Relaxed structures from a DFT study of F on Sb's site in GaAlSb2 (P-4m2)

They can include metastable forms and reference structures, such as a clean host or a free molecule. Learned potentials proposed many of the starting structures, and made any amorphous part.

A periodic cell (Al24FGa24Sb47, charge +2), relaxed in r2SCAN+rVV10:
96
Lattice="8.6766 0 -12.2576 4.3383 13.0149 -6.1288 8.6766 4.3383 12.2576" pbc="T T T"
Sb 10.866 8.672 -13.79
Sb 10.9 12.996 -13.764
Sb 15.117 12.993 -13.757
Ga 13.015 8.687 -12.235
Ga 13.008 12.981 -12.165
Sb 8.708 10.866 -10.769
Sb 17.327 15.182 -10.756
Sb 13.058 6.516 -10.724
Sb 8.695 6.564 -10.706
Sb 13 10.82 -10.672
F 8.673 2.179 -9.628
Al 10.894 6.517 -9.188
Al 10.824 10.848 -9.156
Al 15.19 10.847 -9.176
Al 6.858 2.174 -9.093
Al 10.498 2.171 -9.085
Sb 6.532 8.686 -7.661
Sb 15.19 8.67 -7.661
Sb 6.571 13.008 -7.709
Sb 6.569 4.369 -7.637
Sb 10.792 4.364 -7.631
Sb 10.835 8.671 -7.637
Sb 10.816 13.03 -7.631
Sb 15.164 13.02 -7.647
Ga 13.01 4.327 -6.151
Ga 17.344 13.02 -6.155
Ga 8.678 8.666 -6.105
Ga 13.022 8.672 -6.139
Ga 8.669 13.017 -6.077
Ga 12.994 13.027 -6.124
Ga 8.679 4.387 -6.044
Sb 17.367 10.842 -4.65
Sb 4.353 2.175 -4.617
Sb 8.68 2.181 -4.575
Sb 4.368 6.494 -4.636
Sb 12.984 6.498 -4.627
Sb 4.323 10.786 -4.572
Sb 8.677 10.833 -4.59
Sb 12.995 10.843 -4.626
Sb 12.897 15.182 -4.595
Sb 17.309 15.169 -4.61
Sb 8.669 6.537 -4.535
Al 15.195 6.499 -3.151
Al 6.519 10.834 -3.05
Al 10.853 10.828 -3.051
Al 15.187 10.872 -3.132
Al 15.111 15.183 -3.092
Al 19.469 15.181 -3.066
Al 6.506 2.178 -3.046
Al 10.853 2.179 -3.039
Al 6.486 6.508 -3.024
Al 10.856 6.51 -3.03
Sb 2.24 4.334 -1.588
Sb 15.112 4.338 -1.591
Sb 15.118 8.668 -1.595
Sb 15.169 13.011 -1.558
Sb 6.492 4.332 -1.492
Sb 10.847 4.345 -1.493
Sb 6.502 8.679 -1.497
Sb 10.862 8.67 -1.495
Sb 10.813 13.015 -1.548
Ga 17.353 9.13 -0.354
Ga 17.346 13.054 -0.056
Ga 4.336 4.334 0.047
Ga 8.671 4.338 0.023
Ga 13.009 4.339 0.038
Ga 8.684 8.671 0.013
Ga 13.02 8.672 0.038
Ga 8.66 13.018 -0.019
Ga 12.998 13.016 -0.044
Sb 8.781 6.508 1.533
Sb 8.656 10.854 1.509
Sb 13.017 10.866 1.504
Sb 13.023 15.184 1.474
Sb 4.047 2.169 1.562
Sb 13.307 6.506 1.55
Al 6.334 2.164 3.046
Al 11.017 6.512 3.03
Al 10.838 10.852 3.031
Al 10.847 15.152 2.995
Al 15.196 15.152 2.998
Al 6.58 6.51 3.054
Al 15.168 10.857 3.057
Sb 6.485 4.332 4.572
Sb 10.864 4.343 4.56
Sb 10.869 8.678 4.564
Sb 10.832 13.016 4.575
Ga 13.006 16.898 5.783
Ga 8.677 4.322 6.06
Ga 13.014 4.365 6.093
Ga 8.695 8.674 6.084
Ga 13.02 8.662 6.092
Ga 13.01 12.98 6.071
Sb 8.677 6.492 7.58
Al 10.822 6.499 9.121
Al 10.856 10.877 9.133

A periodic cell (Al24FGa24Sb47), relaxed in r2SCAN+rVV10:
96
Lattice="8.6766 0 -12.2576 4.3383 13.0149 -6.1288 8.6766 4.3383 12.2576" pbc="T T T"
Al 10.89 10.859 -15.35
Sb 10.855 8.683 -13.783
Sb 10.885 12.972 -13.73
Sb 15.155 12.985 -13.701
Ga 8.68 8.53 -12.25
Ga 8.675 12.983 -12.255
Ga 13.001 8.674 -12.222
Ga 13.012 12.983 -12.15
Sb 8.686 6.193 -10.837
Sb 13.024 6.495 -10.713
Sb 8.665 10.775 -10.738
Sb 12.995 10.817 -10.653
Sb 17.371 15.203 -10.69
F 8.668 2.178 -9.331
Al 6.575 6.515 -9.229
Al 10.8 6.485 -9.229
Al 15.19 10.851 -9.154
Al 10.798 10.845 -9.149
Al 6.825 2.175 -9.023
Al 10.509 2.163 -9.021
Sb 10.793 8.649 -7.657
Sb 6.48 13.054 -7.66
Sb 6.545 4.4 -7.612
Sb 10.809 4.371 -7.606
Sb 6.513 8.682 -7.648
Sb 15.183 8.669 -7.638
Sb 10.805 13.023 -7.607
Sb 15.174 13.029 -7.62
Ga 12.979 8.665 -6.154
Ga 13.015 4.32 -6.131
Ga 4.344 4.391 -6.121
Ga 8.655 8.685 -6.089
Ga 4.345 8.845 -6.1
Ga 8.614 13.043 -6.1
Ga 12.995 13.011 -6.1
Ga 17.359 13.039 -6.12
Ga 8.674 4.392 -6.042
Sb 4.34 11.178 -4.686
Sb 4.383 2.176 -4.641
Sb 8.685 2.188 -4.555
Sb 12.953 6.5 -4.641
Sb 4.328 6.592 -4.591
Sb 13.005 10.818 -4.596
Sb 17.361 10.845 -4.625
Sb 8.649 10.86 -4.575
Sb 12.918 15.179 -4.573
Sb 17.346 15.199 -4.584
Sb 8.644 6.542 -4.52
Al 2.226 2.159 -3.12
Al 15.12 6.502 -3.131
Al 15.204 10.818 -3.072
Al 6.447 10.871 -3.067
Al 15.144 15.172 -3.068
Al 6.507 2.176 -3.027
Al 10.861 2.194 -3.019
Al 6.46 6.515 -2.998
Al 10.836 6.516 -3.022
Al 10.835 10.832 -3.045
Al 19.499 10.839 -3.048
Sb 2.146 4.29 -1.542
Sb 6.475 4.332 -1.463
Sb 10.868 4.358 -1.465
Sb 15.216 4.393 -1.527
Sb 15.214 8.625 -1.545
Sb 6.488 8.707 -1.493
Sb 10.873 8.677 -1.474
Sb 10.829 13.015 -1.518
Sb 15.19 12.989 -1.533
Ga 4.273 4.313 0.032
Ga 8.674 4.339 0.031
Ga 13.073 4.364 0.026
Ga 17.357 5.019 -0.009
Ga 17.356 8.02 -0.03
Ga 8.682 8.684 0.021
Ga 13.08 8.664 0.017
Ga 8.69 13.035 0.039
Ga 13.02 13.011 -0.011
Sb 13.046 10.85 1.525
Sb 13.027 15.189 1.501
Sb 4.05 2.168 1.597
Sb 8.768 6.513 1.553
Sb 13.298 6.515 1.582
Sb 8.68 10.857 1.551
Al 6.345 2.164 3.064
Al 6.55 6.512 3.062
Al 11.012 6.52 3.057
Al 10.876 10.869 3.072
Al 10.893 15.211 3.084
Al 15.168 15.192 3.076
Sb 6.498 4.336 4.595
Sb 10.863 4.34 4.585
Sb 10.864 8.689 4.601
Sb 10.86 13.043 4.621
Ga 8.686 4.347 6.107
Ga 8.685 8.66 6.127
Sb 8.677 6.498 7.652

A periodic cell (Al24FGa24Sb47, charge -2), relaxed in r2SCAN+rVV10 with forces of up to 0.18 eV/Å left:
96
Lattice="8.6766 0 -12.2576 4.3383 13.0149 -6.1288 8.6766 4.3383 12.2576" pbc="T T T"
Al 10.838 6.521 -15.301
Al 10.854 10.832 -15.324
Sb 15.062 13.235 -14.034
Sb 10.841 8.683 -13.757
Sb 10.792 12.931 -13.676
Ga 13.076 12.997 -12.3
Ga 8.665 8.673 -12.234
Ga 13.027 8.652 -12.235
Ga 8.996 0.261 -11.869
Ga 9.007 4.068 -11.865
Sb 8.701 6.508 -10.732
Sb 12.99 6.476 -10.726
Sb 8.664 10.819 -10.687
Sb 13.019 10.842 -10.734
Sb 17.356 15.204 -10.734
Al 9.843 2.167 -10.232
F 8.136 2.154 -9.43
Al 6.525 6.533 -9.203
Al 10.86 10.837 -9.172
Al 15.181 10.835 -9.185
Al 10.825 6.487 -9.124
Al 6.436 2.166 -8.906
Sb 10.736 4.126 -7.905
Sb 6.516 12.983 -7.657
Sb 6.471 4.426 -7.564
Sb 6.502 8.674 -7.625
Sb 10.872 8.678 -7.612
Sb 15.177 8.665 -7.639
Sb 10.882 13.006 -7.631
Sb 15.186 13.014 -7.64
Ga 12.856 4.298 -6.238
Ga 8.749 4.363 -6.174
Ga 4.327 8.681 -6.108
Ga 8.684 8.697 -6.102
Ga 13.027 8.66 -6.069
Ga 8.689 13.048 -6.145
Ga 13.037 12.989 -6.081
Ga 17.347 13.015 -6.106
Sb 4.333 2.174 -4.585
Sb 8.689 2.172 -4.639
Sb 13.028 6.444 -4.6
Sb 4.33 6.527 -4.569
Sb 8.702 6.508 -4.598
Sb 4.355 10.84 -4.598
Sb 17.342 10.841 -4.58
Sb 8.643 10.867 -4.588
Sb 12.909 15.18 -4.579
Sb 17.325 15.188 -4.579
Sb 13.063 10.815 -4.521
Al 6.541 2.159 -3.067
Al 10.845 2.176 -3.067
Al 6.529 6.499 -3.06
Al 10.828 10.832 -3.06
Al 15.119 15.173 -3.059
Al 2.176 2.161 -3.03
Al 10.867 6.512 -3.047
Al 15.194 6.483 -2.976
Al 6.478 10.865 -2.99
Al 15.236 10.752 -2.935
Sb 6.549 4.329 -1.519
Sb 10.91 4.338 -1.497
Sb 2.185 4.36 -1.532
Sb 6.534 8.658 -1.501
Sb 10.898 8.673 -1.488
Sb 10.777 13.023 -1.544
Sb 15.162 13.007 -1.505
Sb 15.416 4.384 -1.338
Sb 15.415 8.593 -1.33
Ga 8.517 13.08 -0.119
Ga 4.36 4.294 -0.023
Ga 8.719 4.329 0.007
Ga 13.124 4.34 0.003
Ga 8.703 8.669 0.024
Ga 13.118 8.673 0.005
Ga 12.959 13.025 -0.008
Ga 17.296 17.324 0.068
Sb 4.023 2.166 1.52
Sb 8.635 10.899 1.47
Sb 13.008 10.855 1.528
Sb 12.99 15.184 1.536
Sb 8.718 6.497 1.555
Sb 13.117 6.506 1.566
Al 6.292 2.165 3.015
Al 10.808 10.88 3.035
Al 6.5 6.497 3.057
Al 10.905 6.504 3.09
Al 15.164 15.168 3.08
Al 10.855 15.271 3.139
Sb 6.436 4.32 4.589
Sb 10.812 4.326 4.63
Sb 10.825 8.702 4.604
Sb 10.834 13.032 4.609
Ga 8.615 4.335 6.129
Ga 8.665 8.664 6.152
Ga 12.97 8.708 6.174
Sb 8.667 6.494 7.68

A periodic cell (Al24FGa24Sb47, charge -1, atomic moments summing to 0.5 μB), relaxed in r2SCAN+rVV10 with forces of up to 0.15 eV/Å left:
96
Lattice="8.6766 0 -12.2576 4.3383 13.0149 -6.1288 8.6766 4.3383 12.2576" pbc="T T T"
Al 10.888 10.827 -15.35
Al 10.84 6.486 -15.303
Sb 10.845 8.672 -13.777
Sb 10.866 12.971 -13.759
Sb 15.151 12.997 -13.761
Ga 8.678 13 -12.252
Ga 8.68 8.595 -12.229
Ga 13.007 8.668 -12.236
Ga 13.01 12.986 -12.204
Ga 8.707 3.769 -12.07
Ga 8.696 0.576 -12.048
Sb 8.692 6.322 -10.82
Sb 13.026 6.491 -10.723
Sb 8.671 10.816 -10.733
Sb 13.002 10.826 -10.684
Sb 17.368 15.197 -10.715
F 8.639 2.192 -9.243
Al 6.574 6.539 -9.225
Al 10.809 6.521 -9.222
Al 6.502 10.876 -9.176
Al 10.817 10.855 -9.16
Al 15.19 10.85 -9.172
Al 6.794 2.177 -9.053
Al 10.505 2.174 -9.109
Sb 6.507 8.693 -7.65
Sb 6.526 4.398 -7.631
Sb 10.811 4.37 -7.643
Sb 10.826 8.671 -7.643
Sb 15.192 8.672 -7.646
Sb 6.427 13.038 -7.633
Sb 10.815 13.031 -7.617
Sb 15.18 13.027 -7.635
Ga 13.008 4.329 -6.141
Ga 4.341 4.364 -6.122
Ga 8.671 4.39 -6.079
Ga 8.662 8.69 -6.105
Ga 13.005 8.674 -6.131
Ga 4.345 8.767 -6.097
Ga 8.601 13.036 -6.136
Ga 13.002 13.014 -6.109
Ga 17.367 13.03 -6.128
Sb 4.337 11.032 -4.683
Sb 4.356 2.174 -4.622
Sb 8.684 2.183 -4.59
Sb 4.332 6.545 -4.6
Sb 12.994 6.499 -4.619
Sb 13.024 10.835 -4.589
Sb 17.368 10.846 -4.62
Sb 8.654 10.864 -4.589
Sb 12.927 15.184 -4.581
Sb 17.348 15.196 -4.596
Sb 8.662 6.539 -4.545
Al 2.202 2.163 -3.071
Al 6.511 2.175 -3.05
Al 15.159 6.501 -3.073
Al 6.449 10.841 -3.08
Al 10.839 10.835 -3.058
Al 15.212 10.809 -3.052
Al 15.15 15.172 -3.073
Al 10.856 2.189 -3.044
Al 6.477 6.507 -3.024
Al 10.851 6.515 -3.035
Sb 2.101 4.313 -1.517
Sb 6.49 4.33 -1.484
Sb 10.88 4.352 -1.481
Sb 15.286 4.368 -1.498
Sb 15.287 8.644 -1.508
Sb 6.504 8.69 -1.502
Sb 10.887 8.678 -1.487
Sb 10.833 13.02 -1.53
Sb 15.197 12.999 -1.532
Ga 4.271 4.322 -0.011
Ga 8.684 4.339 0.016
Ga 13.105 4.353 -0.008
Ga 8.693 8.678 0.007
Ga 13.11 8.672 -0.012
Ga 8.674 13.035 0.003
Ga 13.024 13.016 -0.014
Sb 8.769 6.512 1.545
Sb 13.047 10.848 1.518
Sb 8.678 10.857 1.529
Sb 13.029 15.189 1.506
Sb 4.071 2.173 1.558
Sb 13.28 6.514 1.552
Al 6.347 2.168 3.048
Al 11.011 6.516 3.045
Al 6.549 6.512 3.053
Al 10.871 10.869 3.055
Al 10.88 15.221 3.081
Sb 6.5 4.337 4.589
Sb 10.865 4.341 4.583
Sb 10.865 8.686 4.588
Sb 10.863 13.036 4.606
Ga 8.687 4.347 6.11
Ga 8.693 8.662 6.126
Sb 8.681 6.501 7.655

A periodic cell (Al12FGa12Sb23, charge +2), relaxed in r2SCAN+rVV10 with forces of up to 0.24 eV/Å left:
48
Lattice="-4.3383 -8.6766 -6.1288 4.3383 -8.6766 6.1288 -8.6766 4.3383 6.1288" pbc="T T T"
F -4.763 -6.351 -3.913
Al -6.262 -6.449 -3.065
Sb -2.215 -13.015 -1.543
Sb -2.191 -8.729 -1.472
Sb -6.447 -8.629 -1.541
Sb -6.483 -4.325 -1.497
Sb -2.203 -4.26 -1.474
Ga -8.642 -8.652 -0.051
Ga -8.642 -4.371 0.029
Ga -4.338 -13.008 0.058
Ga -4.355 -8.671 0.064
Ga -4.363 -4.317 0.067
Sb -8.642 -6.53 1.521
Sb 0.02 -6.51 1.535
Sb -8.697 -2.161 1.489
Sb -4.293 -10.841 1.557
Sb 0.032 -10.807 1.601
Sb -4.297 -6.497 1.553
Sb -4.344 -2.156 1.569
Sb -0.015 -2.209 1.577
Al -6.5 -10.841 3.033
Al -10.804 -6.497 3.036
Al -2.158 -10.828 3.132
Al -6.482 -6.496 3.067
Al -2.136 -6.49 3.095
Al -6.533 -2.169 3.086
Al -2.192 -2.148 3.119
Al -10.611 -2.162 3.31
Sb -6.432 -13.004 4.576
Sb -6.43 -8.692 4.598
Sb -2.125 -8.651 4.634
Sb 2.109 -8.646 4.573
Sb -6.484 -4.343 4.605
Sb -2.128 -4.326 4.62
Sb -6.493 0.009 4.592
Ga -8.667 3.906 5.809
Ga -8.661 -8.291 5.881
Ga -8.639 -4.317 6.12
Ga -4.306 -4.329 6.114
Ga -8.649 -0.026 6.12
Ga 0.005 -8.666 6.201
Ga -4.286 -8.629 6.156
Sb -4.292 -2.144 7.597
Sb -4.235 -6.472 7.657
Sb 0.182 -6.493 7.688
Al -6.439 -2.146 9.139
Al -6.408 -6.495 9.168
Al -2.041 -6.521 9.173

A periodic cell (Al24FGa24Sb47), relaxed in r2SCAN+rVV10 with forces of up to 0.15 eV/Å left:
96
Lattice="8.6766 0 -12.2576 4.3383 13.0149 -6.1288 8.6766 4.3383 12.2576" pbc="T T T"
Al 10.829 6.511 -15.293
Sb 15.064 13.244 -14.007
Sb 10.849 8.676 -13.751
Sb 10.797 12.949 -13.671
Ga 13.061 13.007 -12.285
Ga 13.026 8.681 -12.223
Ga 9.037 3.953 -11.816
Sb 17.311 15.188 -10.765
Sb 8.706 6.457 -10.748
Sb 13.022 6.5 -10.728
Sb 8.663 10.819 -10.705
Sb 13.022 10.87 -10.717
Al 10.148 2.453 -9.676
F 8.303 1.978 -9.494
Al 6.54 6.519 -9.216
Al 10.835 6.561 -9.172
Al 15.191 10.843 -9.187
Al 10.844 10.869 -9.174
Al 6.572 2.124 -8.976
Sb 10.743 4.316 -7.751
Sb 6.576 13.043 -7.667
Sb 6.494 4.383 -7.612
Sb 6.506 8.667 -7.629
Sb 10.857 8.715 -7.623
Sb 15.187 8.678 -7.64
Sb 10.843 13.027 -7.609
Sb 15.172 13.016 -7.644
Ga 12.938 4.311 -6.201
Ga 8.676 4.365 -6.106
Ga 8.683 8.696 -6.108
Ga 13.021 8.689 -6.102
Ga 13.03 12.992 -6.082
Ga 17.329 13.01 -6.115
Ga 8.697 13.055 -6.045
Sb 4.336 2.182 -4.593
Sb 8.668 2.169 -4.607
Sb 4.33 6.51 -4.568
Sb 8.69 6.534 -4.582
Sb 13.006 6.493 -4.625
Sb 8.679 10.855 -4.569
Sb 17.351 10.85 -4.585
Sb 12.938 15.193 -4.596
Sb 17.308 15.178 -4.583
Sb 4.32 10.816 -4.533
Sb 13.078 10.822 -4.522
Al 10.832 2.176 -3.055
Al 15.116 15.172 -3.051
Al 6.519 2.179 -3.041
Al 6.52 6.539 -3.049
Al 10.866 6.521 -3.048
Al 15.181 6.576 -3.048
Al 10.867 10.832 -3.044
Al 6.521 10.907 -3.01
Al 19.46 15.18 -3.029
Al 15.257 10.742 -2.938
Sb 15.115 4.35 -1.557
Sb 2.176 4.36 -1.489
Sb 6.545 4.367 -1.516
Sb 10.867 4.352 -1.504
Sb 6.526 8.71 -1.495
Sb 10.914 8.674 -1.485
Sb 10.801 13.034 -1.541
Sb 15.17 13 -1.514
Sb 15.441 8.592 -1.304
Ga 8.549 13.082 -0.136
Ga 4.372 4.318 -0.02
Ga 8.699 4.348 0.012
Ga 8.72 8.692 0.016
Ga 13.135 8.675 -0.002
Ga 12.982 13.017 -0.011
Ga 17.337 12.981 0.011
Ga 13.005 4.345 0.061
Ga 17.281 17.333 0.055
Sb 8.735 6.524 1.542
Sb 8.637 10.922 1.462
Sb 13.024 10.859 1.524
Sb 13.004 15.193 1.517
Sb 4.094 2.217 1.567
Sb 13.167 6.524 1.573
Al 6.365 2.175 3.032
Al 10.822 10.879 3.018
Al 10.818 15.161 3.022
Al 6.529 6.516 3.057
Al 10.931 6.518 3.075
Al 15.165 15.158 3.073
Sb 6.47 4.337 4.589
Sb 10.819 4.343 4.608
Sb 10.827 8.711 4.589
Sb 10.82 13.025 4.608
Ga 13.012 16.968 5.849
Ga 8.636 4.349 6.119
Ga 8.676 8.682 6.137
Ga 12.979 8.698 6.135
Ga 12.995 12.991 6.122
Sb 8.662 6.512 7.656
Al 10.836 6.568 9.192

A periodic cell (Al24FGa24Sb47), relaxed in r2SCAN+rVV10 with forces of up to 0.23 eV/Å left:
96
Lattice="8.6766 0 -12.2576 4.3383 13.0149 -6.1288 8.6766 4.3383 12.2576" pbc="T T T"
Al 10.872 10.852 -15.349
Sb 15.096 13.059 -13.869
Sb 10.849 8.695 -13.773
Sb 10.839 12.984 -13.742
Ga 13.029 8.665 -12.253
Ga 13.021 13 -12.233
Ga 9.019 0.431 -11.827
Sb 8.673 6.531 -10.717
Sb 13.03 6.503 -10.728
Sb 13.016 10.832 -10.72
Sb 8.666 10.859 -10.713
Sb 17.386 15.229 -10.709
Al 10.159 1.923 -9.631
F 8.34 2.375 -9.463
Al 10.865 6.436 -9.174
Al 10.846 10.805 -9.187
Al 15.19 10.848 -9.192
Al 6.588 2.221 -8.986
Sb 10.742 4.127 -7.868
Sb 15.178 8.675 -7.658
Sb 10.865 12.992 -7.667
Sb 15.198 13.023 -7.652
Sb 6.461 4.42 -7.56
Sb 10.829 8.631 -7.646
Sb 6.508 8.682 -7.636
Sb 6.508 13.001 -7.63
Ga 12.902 4.27 -6.252
Ga 8.72 4.361 -6.164
Ga 8.701 13.042 -6.158
Ga 4.333 8.74 -6.112
Ga 8.672 8.681 -6.099
Ga 13.01 8.651 -6.125
Ga 13.026 13.018 -6.141
Ga 17.366 13.042 -6.129
Sb 12.986 6.44 -4.658
Sb 4.337 2.187 -4.61
Sb 8.692 2.194 -4.616
Sb 8.679 6.503 -4.591
Sb 4.317 6.557 -4.569
Sb 12.999 10.842 -4.616
Sb 4.364 10.934 -4.622
Sb 8.665 10.87 -4.604
Sb 17.353 10.856 -4.618
Sb 12.944 15.187 -4.611
Sb 17.347 15.21 -4.597
Al 6.526 2.153 -3.075
Al 10.86 2.183 -3.065
Al 15.167 6.399 -3.086
Al 6.502 6.471 -3.054
Al 10.855 6.496 -3.062
Al 10.832 10.836 -3.066
Al 15.18 10.866 -3.09
Al 19.498 10.868 -3.051
Al 15.144 15.19 -3.088
Al 6.492 10.812 -3.042
Sb 2.237 4.294 -1.556
Sb 15.108 8.639 -1.591
Sb 6.511 4.309 -1.503
Sb 10.903 4.345 -1.499
Sb 6.523 8.642 -1.517
Sb 10.856 8.668 -1.514
Sb 10.809 13.03 -1.549
Sb 15.157 13.027 -1.532
Sb 15.44 4.417 -1.325
Ga 17.343 9.004 -0.299
Ga 8.623 13.094 -0.054
Ga 8.709 4.342 -0.002
Ga 13.128 4.355 -0.021
Ga 8.686 8.676 0.01
Ga 13.007 8.684 0.039
Ga 12.972 13.048 -0.013
Ga 17.336 13.064 -0.027
Ga 4.365 4.291 0.062
Sb 8.742 6.513 1.54
Sb 8.648 10.897 1.477
Sb 12.996 10.881 1.515
Sb 13.006 15.205 1.532
Sb 4.093 2.139 1.564
Sb 13.184 6.514 1.557
Al 6.371 2.163 3.016
Al 10.813 10.89 3.043
Al 6.541 6.502 3.057
Al 10.946 6.515 3.064
Al 15.15 10.859 3.071
Al 15.168 15.188 3.084
Al 10.891 15.294 3.15
Sb 6.465 4.319 4.575
Sb 10.826 4.341 4.596
Sb 10.827 8.705 4.586
Sb 10.853 13.057 4.603
Ga 8.639 4.332 6.106
Ga 12.982 4.341 6.131
Ga 8.665 8.671 6.117
Ga 12.947 8.73 6.172
Sb 8.663 6.505 7.635
Al 10.84 6.436 9.168

A periodic cell (Al12FGa12Sb23), relaxed in r2SCAN+rVV10 with forces of up to 0.33 eV/Å left:
48
Lattice="-4.3383 -8.6766 -6.1288 4.3383 -8.6766 6.1288 -8.6766 4.3383 6.1288" pbc="T T T"
Ga -4.796 -8.266 -5.575
F -3.605 -6.188 -3.894
Al -6.101 -6.804 -3.564
Sb -6.414 -4.589 -1.8
Sb -6.469 -8.707 -1.65
Sb -2.216 -13.012 -1.546
Sb -2.174 -8.66 -1.537
Sb -2.115 -4.297 -1.49
Ga -8.649 -4.405 -0.198
Ga -8.626 -8.661 -0.065
Ga -4.379 -4.361 -0.089
Ga -4.372 -8.721 -0.027
Sb -8.665 -2.246 1.449
Sb -4.373 -10.886 1.521
Sb -8.67 -6.5 1.463
Sb -4.34 -6.526 1.463
Sb 0.012 -6.472 1.525
Sb -4.353 -2.198 1.465
Sb -0.031 -2.099 1.54
Sb 0.034 -10.788 1.58
Al -2.193 -10.94 3.047
Al -2.188 -6.58 3.033
Al -10.843 -6.467 3.028
Al -6.505 -6.477 3.012
Al -6.512 -2.149 3.024
Al -6.537 -10.915 3.104
Al -2.193 -2.28 3.066
Al -10.791 -2.105 3.08
Sb -2.227 -8.753 4.571
Sb -6.449 -8.671 4.565
Sb 2.144 -8.636 4.647
Sb -2.182 -4.436 4.599
Sb -6.491 -4.322 4.574
Sb -6.492 0.022 4.585
Sb -6.76 -12.916 4.849
Ga -8.662 -8.319 5.894
Ga -0.082 -8.66 6.106
Ga -4.338 -4.356 6.128
Ga -8.663 -4.284 6.088
Ga -8.636 0.065 6.146
Ga -4.328 -8.682 6.177
Ga -0.037 -4.393 6.162
Sb -4.314 -2.159 7.606
Sb -4.294 -6.497 7.677
Sb 0.037 -6.532 7.709
Al -6.442 -6.476 9.241
Al -6.476 -2.182 9.17
Al -2.174 -6.383 9.323

A periodic cell (Al12FGa12Sb23, charge -2), relaxed in r2SCAN+rVV10 with forces of up to 0.31 eV/Å left:
48
Lattice="-4.3383 -8.6766 -6.1288 4.3383 -8.6766 6.1288 -8.6766 4.3383 6.1288" pbc="T T T"
F -5.426 -6.944 -4.185
Al -2.29 -10.944 -3.154
Al -6.716 -6.68 -3.039
Sb -2.155 -4.407 -1.65
Sb -2.196 -13.098 -1.606
Sb -2.186 -8.783 -1.578
Sb -6.497 -4.438 -1.603
Sb -6.566 -8.814 -1.491
Ga -4.3 -4.353 -0.09
Ga -8.688 -4.337 -0.074
Ga -0.035 -8.781 -0.02
Ga -4.347 -8.709 -0.027
Ga -0.057 -4.311 0.043
Sb 0.015 -11.024 1.44
Sb -0.023 -1.996 1.356
Sb -4.338 -10.892 1.486
Sb -0.015 -6.579 1.47
Sb -8.696 -6.495 1.517
Sb -4.316 -6.507 1.455
Sb -8.543 -2.186 1.506
Sb -4.282 -2.193 1.487
Al -2.15 -10.932 2.998
Al -2.166 -6.586 3.037
Al -6.478 -6.417 2.988
Al -10.779 -2.312 2.955
Al -2.069 -2.262 2.999
Al -6.466 -10.856 3.091
Al 2.102 -10.787 3.096
Al 2.104 -6.678 3.091
Al -6.414 -2.112 3.064
Sb -6.431 -8.582 4.493
Sb -2.159 -8.758 4.57
Sb -2.166 -4.409 4.571
Sb -6.506 -4.296 4.596
Sb -6.532 0.055 4.628
Sb 2.332 -8.708 4.763
Sb -6.73 -12.798 4.896
Ga -8.64 -8.885 5.951
Ga -4.317 -8.672 6.128
Ga 0.036 -8.694 6.073
Ga 0.011 -4.397 6.111
Ga -4.322 -4.345 6.131
Ga -4.379 -0.037 6.189
Ga -7.943 -10.965 7.069
Sb -4.374 -6.493 7.687
Sb -0.188 -6.521 7.697
Sb -4.356 -2.205 7.703
Al -2.299 -6.326 9.375

A periodic cell (Al12FGa12Sb23, charge -2), relaxed in r2SCAN+rVV10 with forces of up to 0.36 eV/Å left:
48
Lattice="-4.3383 -8.6766 -6.1288 4.3383 -8.6766 6.1288 -8.6766 4.3383 6.1288" pbc="T T T"
F -3.308 -6.214 -4.066
Al -6.609 -6.335 -3.202
Al -2.095 -10.975 -2.939
Sb -6.493 -8.547 -1.644
Sb -6.543 -4.25 -1.563
Sb -2.121 -8.688 -1.54
Sb -2.141 -4.269 -1.496
Sb -1.962 -13.187 -1.289
Ga -4.337 -8.638 -0.059
Ga -8.638 -8.648 -0.036
Ga -8.698 -4.332 0.013
Ga -4.363 -4.332 -0.031
Ga 0.013 -8.754 0.073
Ga -0.736 -15.063 0.927
Sb -0.062 -11.094 1.356
Sb -4.339 -10.822 1.45
Sb -8.653 -6.518 1.544
Sb -4.362 -6.493 1.509
Sb 0.009 -6.47 1.479
Sb -8.593 -2.116 1.473
Sb -4.317 -2.134 1.471
Sb 0.102 -2.029 1.535
Al 2.014 -10.873 2.939
Al -2.121 -10.753 2.971
Al -6.46 -10.745 3.046
Al -2.161 -6.441 3.014
Al -2.132 -2.082 2.997
Al -6.49 -6.622 3.133
Al 2.152 -6.48 3.062
Al -6.463 -2.171 3.057
Al -10.634 -2.105 3.14
Sb -6.482 -12.994 4.523
Sb 2.142 -8.749 4.484
Sb -2.188 -8.613 4.542
Sb -2.176 -4.258 4.536
Sb -6.519 -4.357 4.581
Sb -6.501 0.016 4.587
Sb -6.725 -8.729 4.74
Ga -8.681 -12.835 5.981
Ga -4.41 -8.636 6.002
Ga 0.015 -4.332 6.034
Ga -0.004 -8.642 6.053
Ga -4.34 -4.308 6.1
Ga -8.652 0.098 6.159
Sb -4.416 -6.503 7.607
Sb -0.147 -6.49 7.592
Sb -4.322 -2.148 7.629
Al -2.264 -6.509 9.155
